DFT results

Crystal	Space group	System	Functional	Result
FeCoNi2	R-3m	-1% biaxial strain in the (0001) plane	GGA-PBEsol	magnetic moment per atom 1.36 Bohr magnetons per atom
W2GeSi3	Cm	-1.2% biaxial strain in the (001) plane	GGA-PBE	lattice parameter a 8.509 Å; b lattice parameter 3.220 Å; lattice parameter c 6.549 Å; volumetric mass density 10.46 g cm⁻³; mean nearest-neighbour distance 2.608 Å; shortest Ge nearest-neighbour distance 2.620 Å
Bi$_2$MnCr	Pnnm	-	LDA	magnetic moment per atom 1.45 Bohr magnetons per atom
Cr$_3$Ta$_2$CN$_4$	Amm2	-	GGA-PBEsol	E$_{form}$ -0.72 eV per atom